{"formula": "AlGa₃Ag₄Ba₂", "sg": "P4̄m2, no. 115", "xc": "r2SCAN", "volume-normalized absorption cross section of a small nanosphere in water (400–700 nm) [μm²/μm³]": 29, "volume-normalized absorption cross section of a small nanosphere in water (700–1350 nm) [μm²/μm³]": 4.7}
{"formula": "Pd₅Y₂Ge₂", "sg": "P4/mmm, no. 123", "xc": "r2SCAN", "volume-normalized absorption cross section of a small nanosphere in water (400–700 nm) [μm²/μm³]": 19, "volume-normalized absorption cross section of a small nanosphere in water (700–1350 nm) [μm²/μm³]": 4.1}